DFT results

According to HSE, the N_O–v_Ga complex in β-gallium sesquioxide (on the Ga site with 4 O neighbours at a mean 1.84 Å and the O site with 3 Ga neighbours at a mean 1.87 Å, net spin 0 μB at charge -2 and 1 μB at charge -3) (remark: one charge is never the lowest (negative U); a lower electronic state was found; the pair isn't bound at some charges; one vibration describes it poorly; such values missed their lab check) has a Huang–Rhys factor in charge state -2, starting from the geometry of charge state -3 of 34, an energy of the effective phonon mode at charge -2, 1D configuration coordinate for the -2/-3 transition of 63 meV and an energy of the effective phonon mode at charge -3, 1D configuration coordinate for the -2/-3 transition of 32 meV.
According to DD-r²SCAN, the Zn_Al–H_i complex in alpha-aluminum(III) oxide (R-3c) (net spin 0 μB at charge 0 and 1 μB at charge -1, in a metastable form at charge -1) (remark: one charge is never the lowest (negative U); one vibration describes it poorly; such values missed their lab check) has a Huang–Rhys factor in charge state 0, starting from the geometry of charge state -1 of 41, an energy of the effective phonon mode at charge 0, 1D configuration coordinate for the 0/-1 transition of 124 meV, an energy of the effective phonon mode at charge -1, 1D configuration coordinate for the 0/-1 transition of 61 meV and a photoluminescence linewidth at 0 K for recombination of a valence-band hole with the defect in charge state -1 of 0.68 eV.